Simulation summary

With DFT-PBEsol, we obtain for SrPbLaTaO$_{6}$ [Cm] (at the lattice parameters of BaSrLaTaO$_{6}$) a wavenumber of the lowest-lying optical phonon at the Brillouin zone centre (negative if imaginary) of -36.69 cm-1.
Calculations on SiF$_{4}$ [I$\bar{4}$3m] (at p = 4 GPa) with PET-OMat-S+D3(BJ) (machine-learned potential) yield a wavenumber of the lowest-lying optical phonon at the Brillouin zone centre (negative if imaginary) of 178.4 cm-1.